Calculated properties

amorphous HfO2 surface bearing 6.7 OH groups per nm², (cyclopentadienyl)tris(dimethylamido)hafnium adsorbed on a full inhibitor layer of benzotriazole (bound by benzotriazole + OH* → C6H4N3* + H2O; 4.2 per nm²), less one molecule per cell,, lateral cell area: 1.19 nm² by HSE06-D3(BJ)//r2SCAN+rVV10 (remark: not checked against measurements; one patch of a glass that a learned potential made) => molecular adsorption energy (negative if bound) -0.89 eV
bare TiN(100), bis(acetylacetonato)dioxomolybdenum adsorbed on a full inhibitor layer of aniline (bound by aniline → C6H6N* + ½ H2; 4.5 per nm²), less one molecule per cell,, 1.78 nm² cell by optB88-vdW//r2SCAN+rVV10 (remark: not checked against measurements; it binds more strongly between the inhibitors; its electronic state is in doubt) => molecular adsorption energy (negative if bound) -1.13 eV